Simulation summary

With GGA-PBEsol, we obtain for ZrSn3S8 in R-3m, no. 166 (uniaxial [0001] strain of -3%) an electron effective mass of 0.28 electron masses.
Calculations on Bi2WO6 in Cmce, no. 64 (uniaxial [001] strain of +2%) with GGA-PBE yield an electron effective mass of 0.31 electron masses.
With GGA-PBEsol, we obtain for ordered AlP0.25As0.75 in R3m, no. 160 (lattice parameters set to Ga4PAs3 values) an electron effective mass of 0.31 electron masses.
With r2SCAN+D3(BJ), we obtain for BiSbSe3 in C2/m, no. 12 an electron effective mass of 0.19 electron masses.
With r²SCAN, we obtain for a sheet of BN an electron effective mass of 0.94 electron masses.
With GGA-PBE, we obtain for Ge3Si2 in R3m (-1.6% biaxial strain in the (0001) plane) an electron effective mass of 0.29 electron masses.
In experiments on unstrained CsI (CsCl type, Pm-3m), the electron mass is 0.96 m_e (polaron mass). With PBE+D3(BJ)+SOC, we obtain for CsI in Fm-3m (+1.5% biaxial strain in the (001) plane) an electron effective mass of 0.33 electron masses.
With WC, we obtain for marcasite FeS2 in Pnnm an electron effective mass of 1.46 electron masses.
With r2SCAN+D3(BJ), we obtain for Cd6Se5Te in R3, no. 146 (uniaxial [0001] strain of +3%, laterally clamped) an electron effective mass of 0.09 electron masses.
Calculations on Y4AsO4Cl in P2/m, no. 10 (uniaxial [010] strain of -1%) with LDA yield an electron effective mass of 0.62 electron masses.
With r2SCAN+rVV10, we obtain for HfSi2N4 in Imma, no. 74 (lattice parameters set to GeSi2N4 values) an electron effective mass of 0.37 electron masses.
Calculations on SnSiGeO6 in P1, no. 1 (under biaxial strain of +2.4% in the (010) plane) with LDA yield an electron effective mass of 0.47 electron masses.
With LDA, we obtain for SnGeSiS6 in Cc, no. 9 an electron effective mass of 0.45 electron masses.
With r²SCAN, we obtain for Zn3SeTe2 in Imm2, no. 44 an electron effective mass of 0.12 electron masses.
With GGA-PBE, we obtain for MgCdTi2O6 in R3, no. 146 an electron effective mass of 2.75 electron masses.
With PBE+D3(BJ), we obtain for NaAgO in I4/mmm, no. 139 an electron effective mass of 0.52 electron masses.